HSE06 predicts that the Zn–Zn complex (Zn_{Al}–Zn_{Al}) in wurtzite AlN in P63mc (charge 0, spin 1, about Cs symmetry, nucleus: Al with 4 N at 1.87 to 1.90 Å, 2.91 Å from the atom with the most spin) (remark: sensitive to the k-mesh) has a quadrupole coupling eQVzz/h of ²⁷Al of 4.33 MHz, a field-gradient asymmetry η of 0.37, a net spin on the atom (in its Voronoi cell) of -0.003 electrons, a net s spin on the atom (in its PAW sphere) of -0.002 electrons, a net p spin on the atom (in its PAW sphere) of -0.005 electrons and a net d spin on the atom (in its PAW sphere) of 0.003 electrons.
r²SCAN on HSE06 geometries predicts that the Zr–Ca complex (Zr_{Al}–Ca_{Al}) in corundum (Al2O3) (charge +1, spin 1/2, about C1 symmetry, nucleus: Al with 6 O at 1.80 to 2.01 Å, 1.97 Å from the atom with the most spin) has a quadrupole coupling eQVzz/h of ²⁷Al of 4.65 MHz and a net spin on the atom (in its Voronoi cell) of -0.007 electrons.